crystal; symmetry; case; theory; E_f (unrelaxed) [eV]
Ag₃PS₄; #31; neutral V_Ag, 4b lattice site, (x, y, z) = (0.22, 0.3, 0.45), Ag-rich chemical potential limit; r2SCAN; 0.91